DFT results

Within DFT-PBEsol, monoclinic ZrO2, space group P21/c, with Sc on 12.5% and Ta on 12.5% of cation sites (stress-free, one quasi-random Zr24Sc4Ta4O64 cell) (remark: not checked against measurements) is found to have a mean optical dielectric constant of 5.37.

2,2,6,6-tetramethyl-3,5-heptanedione (enol) adsorbed on β-Si3N4(0001) with 6.0 F and 6.0 NH per nm² (coverage 0.67 per nm², intact) was studied in r2SCAN+rVV10, where its smallest H-acceptor separation among surface-donated N-H···O hydrogen bonds equals 2.05 Å, its largest change in C-O bond length on adsorption equals 0.010 Å and its largest change in O-H bond length on adsorption equals 0.010 Å.

Within TASK, an O vacancy near the interface of amorphous Al2O3 on β-Ga2O3(-201) (2.6 Å into the amorphous Al2O3 from interface 2, at a site bonded to 3 Al) (remark: one site in one model; a metastable level in HSE06; includes a wider rearrangement of the stack; not converged with the cell's size; a lower structure may be missing; the same calculation in HSE06 missed its lab check) is found to have a (+2/+1) charge transition level above the VBM of β-Ga2O3 of 3.39 eV.

Within HSE06 + Boltzmann transport with a constant relaxation time, SrPtIn (space group Pnma) (r2SCAN structure, axes b < a < c) (remark: the same calculation in r2SCAN missed its lab check on Hall coefficients for a constant mean free path; so anisotropic that a polycrystal's value can lie far from the mean) is found to have a low-field ordinary Hall constant at 295 K for a field applied along the a direction (positive if hole-like) of 5.18 ×10⁻¹⁰ m³/C, an ordinary low-field Hall coefficient RH for B ∥ b at 295 K (negative for electrons) of -0.544 ×10⁻¹⁰ m³/C, an ordinary Hall coefficient R0 in the low-field limit (T = 295 K, H ∥ c, negative for electrons) of 2.42 ×10⁻¹⁰ m³/C and a direction-averaged ordinary low-field Hall coefficient RH at 295 K (negative for electrons) of 2.35 ×10⁻¹⁰ m³/C.

An O atom (neighbours Ga at 1.90 Å (which has 5 O), Zn at 1.98 Å (5 O), In at 2.10 Å (4 O); H at 2.25 Å; 2.25 Å from the defect) at an O vacancy holding two H (charge +1; as two H on metals; the missing O was bonded to 2 In, 1 Ga and 1 Zn; nearest metals In at 2.1 Å, Zn at 2.2 Å, Ga at 2.3 Å, In at 2.7 Å and Zn at 3.1 Å) in amorphous form of InGaZnO4 was studied in HSE06 on r2SCAN geometries (remark: a learned potential made the glass; the structure isn't a minimum in HSE06; this form is never the stable one in HSE06), where its atomic s spin population ρs in the PAW sphere equals 0.006 electrons and its on-site p spin magnetisation within the PAW radius equals 0.094 electrons.

An ordered monolayer of the phosphonic acid C11H25O4P (R-PO(OH)2 → RPO3H* + ½ H2, R = 11-hydroxyundecyl) on adsorbate-free Co(0001) surface was studied in BEEF-vdW on rev-vdW-DF2 geometries (remark: this kind of calculation missed its lab check), where its molecular areal density of lowest energy per molecule (candidates 3.17, 3.81 and 4.76) equals 4.76 molecules/nm².

an isolated neutral Al–Os atom pair (lowest electronic state found, spin-unrestricted) was studied in scalar-relativistic Hartree-Fock (remark: unlike r2SCAN's), where its 2M_S at R = 1.3 Å equals 3, its 2M_S at R = 1.4 Å equals 3 and its 2M_S at R = 1.5 Å equals 3.

Within PBEsol on HSE06 geometries, the N–vacancy complex (N_O–V_O) in zinc monoxide (ZnO) (charge 0, spin 1/2, about Cs symmetry, nucleus: O with 4 Zn at 1.95 to 1.99 Å, 1.95 Å from the atom with the most spin, mean of 2 alike) (remark: this charge is never the stable one) is found to have a ¹⁷O Fermi contact term of -21.6 MHz, a ¹⁷O anisotropic hfi parameter (A∥ − a)/2 of -3.68 MHz, a ¹⁷O quadrupolar coupling constant CQ of -0.80 MHz and a Voronoi spin population of the atom of 0.027 electrons.

Within DFT-r2SCAN, a water impurity in amorphous In2O3 (one extra H2O, in molecular form or as two OH groups) (at a site beside a void where it rests at charge 0 as two hydroxyls, with O bonded to In at 2.14 Å, In at 2.21 Å, In at 2.64 Å, and O bonded to In at 2.25 Å, In at 2.29 Å, In at 2.30 Å) (remark: a learned potential made the glass; not checked against measurements, and a related check on crystals missed; one site in one model; includes a lasting rearrangement of the glass) is found to have an energy difference ΔE (two hydroxyls minus intact molecule) of -1.00 eV.

dissociation of adsorbed N2 into 2 adsorbed N atoms on Ir(111) was studied in rev-vdW-DF2 (remark: not checked against measurements), where its reaction energy with each species adsorbed separately equals -0.07 eV.

The reaction H* + H* → H2(g) (recombinative desorption) at neighbouring atoms of two dimers in one row (Si-H and Si-H) on otherwise clean Si(001)-2×1, calculated in a cell of four dimers (1.18 nm² cell) was studied in transition-state theory on RPBE//r2SCAN+rVV10 (remark: r2SCAN+rVV10 missed its lab check on barriers; a bare dimer is flat rather than buckled in some state; a state with two lone dangling bonds may have a lower, spin-polarized form; an unconfirmed saddle), where its log10 of the rate constant in s⁻¹ at 400 °C equals -0.8, its log10 of the rate constant in s⁻¹ at 600 °C equals 2.7, its log10 of the rate constant in s⁻¹ at 800 °C equals 4.9 and its log10 of the rate constant in s⁻¹ at 1000 °C equals 6.4.

Within r2SCAN-D4//rev-vdW-DF2, gaseous Zr2(thd)2(OiPr)6 in the saturated vapor over solid Zr2(thd)2(OiPr)6 (molecular crystal, space group P-1, 1 formula unit per primitive cell, an ordered model of a disordered crystal) (remark: the same calculation in rev-vdW-DF2 missed its lab check on differences between like compounds; melting and decomposition are ignored; this method overstates metal-organics' vapor pressures, on average over tenfold; a very soft mode may overstate the entropy and pressure) is found to have a gas-phase mole fraction at the 1 Torr saturation temperature of 0.78.

P42/nmc tetragonal Hf0.5Zr0.5O2, Mg on 3.12% of cation sites, compensating O vacancies on 1.56% of O sites (stress-free, one quasi-random Zr16Hf15MgO63 cell) was studied in DFT-r2SCAN (remark: the same calculation in r2SCAN+rVV10 missed its lab check; the cell is held, and may deform if free; functionals disagree widely), where its mean static k value at fixed strain equals 76.8, its lowest eigenvalue of the clamped static dielectric tensor equals 19.0, its intermediate principal clamped static permittivity ε^S equals 99.9 and its largest principal static dielectric constant at fixed strain equals 111.5.

Within r2SCAN+rVV10, the reaction Ti* + 4 F* + HCl(g) → Ti vacancy + TiF3Cl(g) + HF(g) at a top Ti atom (originally bonded to 4 O and 2 F) on anatase TiO2(101) fluorinated to 10.3 F per nm² (1.16 nm² cell) (remark: this method missed its lab check on which materials etch) is found to have an overall reaction energy, normalised to the number of atoms removed of 3.82 eV.

Within ωB97X-D3(BJ), gaseous Ni(PF3)2 (name: bis(trifluorophosphine)nickel) is found to have a Ni partial atomic charge (Hirshfeld) of -0.07 e and a Hirshfeld charge on each trifluorophosphine ligand of 0.04 e.

Within rev-vdW-DF2, interstitial Se inside the layer in free-standing monolayer WSe2 (2H) under 2% biaxial compression (remark: the same atoms are lower as another defect; such values missed their lab check) is found to have an acceptor ionization energy (0/-) of 1.85 eV, an E_CBM - E(0/-) of -0.31 eV and a position of the 0/-1 defect transition level relative to E_vac of -3.38 eV.

Within DFT-PBEsol, polar Pca2₁ ZrO2 containing Be on 3.12% of cation sites together with compensating O-site vacancies on 1.56% of O sites ((111) film at -2% biaxial strain, one quasi-random Zr31BeO63 cell, single domain, axis 1 the long one and 3 along the polarization as counted from fluorite) (remark: not checked against measurements) is found to have a piezoelectric charge constant d33,f of a clamped film, perpendicular to the film plane of -3.45 pm/V.

germanium (100) surface, initially bare with p(2×2) buckled dimers, with 12.5 × 10¹⁴ F atoms/cm² adsorbed (1.28 nm² cell) was studied in rev-vdW-DF2//r2SCAN+rVV10 (remark: a rebuilt layer, which a real surface needn't reach; r2SCAN+rVV10 missed its lab check on level shifts), where its modification-induced vacuum level shift, measured against the potential deep inside the slab equals 2.58 eV.

the aqueous cleavage of the Si-Si bond of Si(SiH3)2(OH)-SiH3 (a cluster model of silicon) by OH⁻ (3 further explicit waters, etchant at 1 mol/L, associative path) was studied in PBE0-D3(BJ)/SMD//B3LYP-D4 (remark: this method missed its lab check; the change with temperature is unreliable), where its log10 of the reaction rate per bond in 1/s from the Eyring equation at 80 °C with 1 M etchant equals 4.3.

Within DFT-r2SCAN, N on O's site in amorphous In-Zn oxide (In:Zn = 5:1) (charge -1, as a nitride ion, with N bonded to In at 2.08 Å, In at 2.14 Å, In at 2.31 Å, In at 2.33 Å) (remark: a learned potential made the glass; in a larger cell the conduction band may take its electrons) is found to have a highest harmonic LVM wavenumber of the defect in a rigid host of 671 cm⁻¹ and a Bader charge of that N of -1.55 e.

Within CCSD(T)//ωB97X-D3(BJ), the electron-impact fragmentation of Pt(OH)2 gas into the positive ion Pt(OH)⁺ and the negative ion OH⁻ (remark: not checked against measurements; a ground state's spin is unsure) is found to have a reaction threshold energy from thermochemistry at 0 K of 11.00 eV.

the gas-phase dissociation SiCl(NMe2)3 → Si(NMe2)3 + Cl was studied in B2GP-PLYP-D3(BJ)//ωB97X-D3(BJ) (remark: not checked against measurements), where its BDE(0 K) equals 5.06 eV.

Within r2SCAN-D4//ωB97X-D3(BJ), the gas-phase oxidative addition Mo(CH2CHCH2)Cp(CO) + SiH2Cl2 → Mo(CH2CHCH2)(SiH2Cl)CpCl(CO) (remark: the same calculation in ωB97M-V missed its lab check on activation energies; part of the path wasn't followed, so the barrier may be higher) is found to have an activation enthalpy at 298 K relative to the separated reactants on the singlet surface of -23.9 kJ/mol.

the aqueous cleavage of the Hf-O bond of Hf(OH)3-OAl(OH)2(H2O) (a cluster model of doped or mixed HfO2) by water (3 further explicit waters, in pure water, hydrolysis) was studied in ωB97M-V/SMD//B3LYP-D4 (remark: this method missed its lab check; the change with temperature is unreliable; the metal has fewer neighbors than in many solids, so may react far more easily than its film; the metal may hold too few waters; ωB97M-V's barriers on metals are below measured ones; forms with a further bridge, which can be much lower, were left out), where its Gibbs free energy barrier at 80 °C (largest rise from the reactants or any preceding minimum) equals 66.2 kJ/mol, its decadic logarithm of the Eyring–Polanyi rate per bond in s⁻¹ at 80 °C in neat water equals 3.1, its Gibbs free energy barrier at 160 °C (largest rise from the reactants or any preceding minimum) equals 69.0 kJ/mol and its decadic logarithm of the Eyring–Polanyi rate per bond in s⁻¹ at 160 °C in neat water equals 4.6.